| crystal | symmetry | method | result |
|---|---|---|---|
| C26H22Cu3N8O10 | #2 | r²SCAN+rVV10 | bulk modulus B 28 GPa |
| Sr2MnSi2O7 melilite | - | r²SCAN+U | ⟨V_Bader⟩(Sr) 17.4 Å³; ⟨V_Bader⟩(Mn) 12.1 Å³; ⟨V_Bader⟩(Si) 2.9 Å³; ⟨V_Bader⟩(O) 16.9 Å³ |
| HfMnNi6 | #123 | r²SCAN | absolute value of the nuclear quadrupole coupling constant of manganese 1.62 MHz; position of the highest-frequency peak in the manganese NQR spectrum 0.485 MHz |
| RuBi4I2 | #87 | r²SCAN+rVV10 | ⟨V_Bader⟩(Ru) 18.5 Å³; ⟨V_Bader⟩(Bi) 31.4 Å³; ⟨V_Bader⟩(I) 47.8 Å³ |
| Ce6Mg23Sb | Fm-3m | r²SCAN | shortest Mg–Mg bond length 2.99 Å; shortest Ce–Sb distance 3.16 Å |
| Ba4Tc3O10 | #139 | r²SCAN shifted to the HSE06 gap | real part of the refractive index at 589 nm with the electric field perpendicular to c 2.65; refractive index for 589 nm light polarised parallel to the c-axis 2.56 |
| NiPtZnIn | #216 | r²SCAN | V/N 14.9 Å3/atom |
| Nb2VSn | #40 | r²SCAN | C44 80.9 GPa; C55 38.8 GPa; C66 29.9 GPa |